Calculated properties

low quartz (SiO₂), N interstitial defect, spin state with total moment 1 μB for defect charge -2 and 0 μB for defect charge -3, metastable form of the defect at charge -2; r2SCAN meta-GGA (remark: one charge is never the lowest (negative U); an unsure charge correction); configuration coordinate displacement ΔQ for the -2/-3 transition 8.46 amu^½ Å; max. atomic displacement, -2/-3 0.70 Å
monoclinic HfO2 [P21/c], Sc on Hf's site next to interstitial H, net spin 1 μB at charge +1 and 0 μB at charge 0; HSE06 hybrid DFT; configuration coordinate displacement ΔQ for the +1/0 transition 3.28 amu^½ Å; max. atomic displacement, +1/0 0.16 Å